DFT results

We ran r2SCAN+rVV10 on Bi3O2Se3 [I4/mmm] and found that its theoretical minimum direct band gap is 0.60 eV.
We ran r²SCAN on Ac5Ir2O12 [C2/m] and found that its elongation ratio of the Wulff shape is 1, its flatness of the Wulff polyhedron is 1.35, its Wulff area ratio A_{hkl}/A_total for the dominant form is 49 %, its mean surface energy of the equilibrium morphology is 0.897 J/m2, its ΔEf (5 nm particle) is -2.638 eV per atom and its sphericity Ψ of the equilibrium particle shape is 0.89.
We ran r²SCAN on MnZr7O16 [P1] and found that its mean atomic volume is 11.6 A^3/atom.
We ran r2SCAN+rVV10 on SrCu3As2 [C2/m] and found that its density ρ is 6.74 g/cm^3, its E_coh is 3.92 eV per atom and its Fermi-level density of states is 0.27 per eV per atom.
When a neutral O vacancy defect in zinc gallium oxide [R-3] (oxygen chemical potential at its upper limit) is calculated with r²SCAN, the defect formation energy is 4.36 eV.
We ran r2SCAN+U ΔSCF, scaled to measurement on X1-gadolinium orthosilicate and found that its estimated position of the lowest-energy 4f–5d absorption of trivalent cerium is 3.33 eV.
When Ga3SiCN3 [Pm] is calculated with G0W0 with the Wannier-Mott model (from r2SCAN) (remark: with the binding by the Wannier-Mott model), the theoretical G0W0+BSE optical gap is 4.03 eV and the lowest G₀W₀-BSE excitation energy at Q = 0 is 4.03 eV.
We ran r2SCAN+rVV10 on an YHf3N4(100) slab [Pm-3m] and found that its γ_surf is 1.66 J/m2.
We ran r²SCAN on a neutral Se vacancy defect in InMo3Se3 [P6_3/m] and found that its total magnetic moment difference (cell with one vacancy minus perfect cell) is 0.00 μ_B.
When CaV3O8 [C2/m] is calculated with r²SCAN (remark: the magnetic order is undecided), the net spin moment is 0.08 Bohr magnetons per atom.
When the (20-21) surface of TiIrZn [P63/mmc] is calculated with r²SCAN, the workfunction is 3.97 eV.
We ran r²SCAN on interstitial Cu in Hf2CN [R-3m] and found that its binding energy (BE) of one additional Cu atom is -6.37 eV, its ΔV_rel(Cu_i) is 15.7 Å3 and its ΔM_tot of the cell on adding one Cu atom is 0.00 μ_B.
We ran r²SCAN on a V5Ge3(321) slab [I4/mcm] and found that its γ_surf is 1.99 J/m2.
When Fe3AlSi2 [P-3m1] (elements: metals) is calculated with r²SCAN, the E_form of the lowest-energy stoichiometric antisite pair is 0.06 eV.
We ran r²SCAN on Zr4Al3Ge [Pmm2] and found that its net spin moment is 0.00 Bohr magnetons per atom.
When K2NaAlAs2 [Ibam] is calculated with PBE0, the formation energy per atom is -0.67 eV per atom.
When Ra2Sb2O7 [P-1] is calculated with derived from HSE06, and from the study of self-trapping (r2SCAN, with the carrier's self-interaction removed), the theoretical energy gap minus the level depth of the self-trapped hole polaron is 1.03 eV.
We ran r²SCAN on FeCo4Ni7 [P-1] and found that its density ρ is 9.09 g/cm^3, its energy relative to competing phases is 31 meV atom⁻¹, its E_coh is 4.71 eV per atom and its Fermi-level density of states is 0.79 per eV per atom.
We ran the study of a defect (r2SCAN, against HSE06's band edges, with one trapped carrier's self-interaction removed) on a Ga dopant on a Ge site in post-perovskite magnesium metagermanate [Cmcm] and found that its defect formation energy at mid-gap under the most favorable growth conditions is 0.42 eV and its formation energy of the defect on its preferred site (Fermi level at midgap, most favourable chemical potentials) is 0.42 eV.
When zirconium(IV) molybdate [C2/m] (wavelength: 589) is calculated with HSE06 with independent particles, at 589 nm, the refractive index n at 589 nm from the HSE06 band structure (below the direct band gap) is 2.02 and the HSE06 birefringence at 589 nm (if below the direct band gap) is 0.061.
We ran r²SCAN on Fe5Ni7 [C2/m] (remark: 55% if the elements aren't told apart) and found that its Wulff area ratio A_{hkl}/A_total for the dominant form is 29 %.
When a Mg4Ti5GeO16(010) slab [Cm] is calculated with r²SCAN, the γ_surf is 1.21 J/m2.
We ran r2SCAN+rVV10 on Sb14Te13Se8 [R-3] and found that its G-modulus is 20 GPa and its E-modulus is 49 GPa.
When Hg2Mo2O7 [P2/c] is calculated with r²SCAN, the net spin moment is 0.00 Bohr magnetons per atom.
When a TlSnTe2(10-12) slab [P-3m1] is calculated with r2SCAN+rVV10, the γ_surf is 0.35 J/m2.
We ran r²SCAN on an Ir4AgB3(001) slab [Pmmm] and found that its γ_surf is 1.43 J/m2.
When Ti2In2N [R-3m] is calculated with GGA-PBEsol, the mean atomic volume is 16.1 A^3/atom.
We ran r²SCAN on a L12 triiron aluminide(111) slab and found that its workfunction is 4.77 eV.
When Sc5O2 [C2/c] is calculated with r²SCAN, the mean atomic volume is 16.7 A^3/atom.
We ran r2SCAN+rVV10 on CaAg6Cd6 [Immm] and found that its formation energy per atom is -0.14 eV per atom.
We ran r2SCAN+rVV10 on Y2IrGa3 [Pmc21] and found that its density ρ is 8.31 g/cm^3, its energy relative to competing phases is 29 meV atom⁻¹, its E_coh is 5.07 eV per atom and its Fermi-level density of states is 0.45 per eV per atom.
We ran r²SCAN on the (010) surface of InGa2P3 [Cc] and found that its valence band maximum below the vacuum level is 5.41 eV.